First-principles data

- Ba4Pt [Pm-3m], biaxially strained by +0.75% in the (001) plane: hybrid DFT (HSE06) near-Fermi-level density of states (DOS, window half-width ≈ 0.2 eV) 0.752 states/eV per atom, strain energy E_s 0.512 meV/atom, ⟨σ_∥⟩ (tension positive) 0.240 GPa
- Zr2IrRu3 [R-3m], biaxially strained by +1.5% in the (0001) plane: SCAN (remark: doubtful: the average over energy may be far from the value at the Fermi level itself, and can even change the other way) near-Fermi-level density of states (DOS, window half-width ≈ 0.2 eV) 1.129 states/eV per atom